Simulation summary

MnRhTiS₄ (No. 8) by r2SCAN → 3p orbital population per S atom (occupied states) 4.6, band center ε_3p − EF of occupied S states -4.44 eV
ScZnIn (No. 44) by r2SCAN → 3d orbital population per Sc atom (occupied states) 2.0, band center ε_3d − EF of occupied Sc states -1.62 eV, 3d orbital population per Zn atom (occupied states) 9.9, band center ε_3d − EF of occupied Zn states -7.61 eV, 5s orbital population per In atom (occupied states) 1.3, band center ε_5s − EF of occupied In states -6.28 eV
HfFeB₃ (No. 63) by r2SCAN → 5d orbital population per Hf atom (occupied states) 3.1, band center ε_5d − EF of occupied Hf states -4.21 eV, 3d orbital population per Fe atom (occupied states) 6.7, band center ε_3d − EF of occupied Fe states -2.60 eV, 2p orbital population per B atom (occupied states) 2.6, band center ε_2p − EF of occupied B states -4.86 eV
Sr₄In₂Ga (No. 166) by r2SCAN → 4p orbital population per Ga atom (occupied states) 2.4, band center ε_4p − EF of occupied Ga states -1.34 eV
Ba₃ZrNb₅O₁₂ (No. 129) by r2SCAN → 5p orbital population per Ba atom (occupied states) 5.9, band center ε_5p − EF of occupied Ba states -13.93 eV, 4d orbital population per Zr atom (occupied states) 1.9, band center ε_4d − EF of occupied Zr states -5.98 eV, 4d orbital population per Nb atom (occupied states) 3.3, band center ε_4d − EF of occupied Nb states -4.05 eV
MgTiCoPt (No. 216) by r2SCAN → 3d orbital population per Ti atom (occupied states) 3.0, band center ε_3d − EF of occupied Ti states -2.31 eV, 3d orbital population per Co atom (occupied states) 7.9, band center ε_3d − EF of occupied Co states -2.09 eV, 5d orbital population per Pt atom (occupied states) 9.1, band center ε_5d − EF of occupied Pt states -4.20 eV
V₁₃Rh₃ (No. 38) by r2SCAN → 3d orbital population per V atom (occupied states) 4.0, band center ε_3d − EF of occupied V states -1.66 eV, 4d orbital population per Rh atom (occupied states) 8.2, band center ε_4d − EF of occupied Rh states -3.69 eV
NiPdAl₂ (No. 123) by r2SCAN → 3d orbital population per Ni atom (occupied states) 9.0, band center ε_3d − EF of occupied Ni states -2.34 eV, 4d orbital population per Pd atom (occupied states) 9.4, band center ε_4d − EF of occupied Pd states -4.18 eV, 3p orbital population per Al atom (occupied states) 2.3, band center ε_3p − EF of occupied Al states -4.48 eV
Ba2LaPd4Sn3 (P-4m2) by r2SCAN → 5p orbital population per Ba atom (occupied states) 5.9, band center ε_5p − EF of occupied Ba states -13.75 eV, 5d orbital population per La atom (occupied states) 2.3, band center ε_5d − EF of occupied La states -2.43 eV, 4f orbital population per La atom (occupied states) 0.2, band center ε_4f − EF of occupied La states -2.19 eV
Sc3RhAl3Sn2 (P-62m) by r2SCAN → 5s orbital population per Sn atom (occupied states) 1.3, band center ε_5s − EF of occupied Sn states -8.38 eV, 5p orbital population per Sn atom (occupied states) 3.2, band center ε_5p − EF of occupied Sn states -3.21 eV
Sc₄PtZn₃ (No. 47) by r2SCAN → 3d orbital population per Sc atom (occupied states) 2.1, band center ε_3d − EF of occupied Sc states -1.88 eV, 5d orbital population per Pt atom (occupied states) 9.0, band center ε_5d − EF of occupied Pt states -3.81 eV, 3d orbital population per Zn atom (occupied states) 9.9, band center ε_3d − EF of occupied Zn states -7.28 eV
Mg₃Pt₄Sn (No. 139) by r2SCAN → 5d orbital population per Pt atom (occupied states) 9.3, band center ε_5d − EF of occupied Pt states -3.73 eV, 5s orbital population per Sn atom (occupied states) 1.5, band center ε_5s − EF of occupied Sn states -8.66 eV, 5p orbital population per Sn atom (occupied states) 3.1, band center ε_5p − EF of occupied Sn states -4.74 eV
ordered In₀.₆Ga₀.₄ (No. 15) by r2SCAN → 4p orbital population per Ga atom (occupied states) 2.1, band center ε_4p − EF of occupied Ga states -3.42 eV
ordered Cs₂.₅Rb₀.₅Bi (No. 187) by r2SCAN+rVV10 → 5p orbital population per Cs atom (occupied states) 6.0, DOS-weighted average of E − E_VBM over occupied Cs 5p states -10.07 eV, 4p orbital population per Rb atom (occupied states) 6.0, DOS-weighted average of E − E_VBM over occupied Rb 4p states -12.55 eV, 6s orbital population per Bi atom (occupied states) 1.8, DOS-weighted average of E − E_VBM over occupied Bi 6s states -8.98 eV
Sc6Rh5Sn (Immm) by r2SCAN → 3d orbital population per Sc atom (occupied states) 1.8, band center ε_3d − EF of occupied Sc states -2.55 eV, 4d orbital population per Rh atom (occupied states) 8.4, band center ε_4d − EF of occupied Rh states -2.81 eV, 5s orbital population per Sn atom (occupied states) 1.4, band center ε_5s − EF of occupied Sn states -8.28 eV
C12H16CoN2O8 (Imm2) by r2SCAN+rVV10 → 2p orbital population per C atom (occupied states) 2.5, DOS-weighted average of E − E_VBM over occupied C 2p states -5.72 eV, 2p orbital population per O atom (occupied states) 4.9, DOS-weighted average of E − E_VBM over occupied O 2p states -4.83 eV
Sr₂MnGaSe₅ (No. 36) by r2SCAN+rVV10 → 3d orbital population per Mn atom (occupied states) 5.3, band center ε_3d − EF of occupied Mn states -3.32 eV, 4s orbital population per Ga atom (occupied states) 1.0, band center ε_4s − EF of occupied Ga states -7.75 eV, 4p orbital population per Ga atom (occupied states) 1.8, 4p orbital population per Se atom (occupied states) 4.9
K₄B₁₀O₁₅(OH)₄ (No. 15) by r2SCAN → 2p orbital population per O atom (occupied states) 4.9, DOS-weighted average of E − E_VBM over occupied O 2p states -3.05 eV
dysprosium(III) formate (Dy(HCO₂)₃) (No. 160) by r2SCAN → 2p orbital population per O atom (occupied states) 4.7, DOS-weighted average of E − E_VBM over occupied O 2p states -3.24 eV
W₃Te₂Se₄ (No. 187) by r2SCAN+rVV10 → 4p orbital population per Se atom (occupied states) 4.3, DOS-weighted average of E − E_VBM over occupied Se 4p states -3.98 eV
Cs₂Pb₂Ti₂O₇ (No. 164) by r2SCAN → 3d orbital population per Ti atom (occupied states) 2.1, DOS-weighted average of E − E_VBM over occupied Ti 3d states -2.29 eV, 2p orbital population per O atom (occupied states) 5.0, DOS-weighted average of E − E_VBM over occupied O 2p states -1.63 eV
CaNbO₃ (No. 2) by r2SCAN → 4d orbital population per Nb atom (occupied states) 2.9, DOS-weighted average of E − E_VBM over occupied Nb 4d states -4.66 eV, 2p orbital population per O atom (occupied states) 5.0, DOS-weighted average of E − E_VBM over occupied O 2p states -4.90 eV
LaRu (No. 62) by r2SCAN → 5d orbital population per La atom (occupied states) 2.1, band center ε_5d − EF of occupied La states -1.94 eV, 4f orbital population per La atom (occupied states) 0.2, band center ε_4f − EF of occupied La states -1.61 eV, 4d orbital population per Ru atom (occupied states) 7.3, band center ε_4d − EF of occupied Ru states -2.38 eV
Zr₂NiAs (No. 38) by r2SCAN → 4d orbital population per Zr atom (occupied states) 3.1, band center ε_4d − EF of occupied Zr states -2.13 eV, 3d orbital population per Ni atom (occupied states) 8.8, band center ε_3d − EF of occupied Ni states -2.10 eV, 4s orbital population per As atom (occupied states) 1.5, band center ε_4s − EF of occupied As states -12.14 eV